Within DFT (PBE), SiSn (P-3m1) is found to have an average DOS within approximately ±0.2 eV of the Fermi level of 0.305 states/eV per atom. CrNiCl6 (R3) was studied in DFT (PBE) (remark: not the ground state; doubtful: the run may have ended in a false, metastable or unconverged electronic or spin state), where its average DOS within approximately ±0.2 eV of the Fermi level equals 1.711 states/eV per atom and its largest atomic spin magnetic moment equals 0.000 μ_B. Co3Pd2Ge2Si3 (Cmmm) was studied in DFT (PBEsol), where its average DOS within approximately ±0.2 eV of the Fermi level equals 0.528 states/eV per atom. Within PBE+D3, ordered InGa0.5Al0.5Se3 (R3) (remark: doubtful) is found to have an average DOS within approximately ±0.2 eV of the Fermi level of 0.017 states/eV per atom. TiOCl (Pmmn) was studied in r²SCAN+D3(BJ), where its average DOS within approximately ±0.2 eV of the Fermi level equals 0.518 states/eV per atom. Within DFT (PBE), InFeO3 (R3c) (non-spin-polarized) is found to have an average DOS within approximately ±0.2 eV of the Fermi level of 1.195 states/eV per atom. zinc-blende niobium nitride (F-43m) was studied in revTPSS, where its average DOS within approximately ±0.2 eV of the Fermi level equals 0.708 states/eV per atom, its average band velocity magnitude at E_F equals 3.596 10⁵ m/s and its energy relative to wurtzite equals 65.76 meV/atom. Within BLYP, Pb4C3Ge (Amm2) ((010) in-plane biaxial strain of -3%, no out-of-plane cell relaxation) is found to have an average DOS within approximately ±0.2 eV of the Fermi level of 0.240 states/eV per atom, an elastic strain energy of 17.39 meV/atom and a mean in-plane stress σ_∥ (positive = tensile) of -3.998 GPa.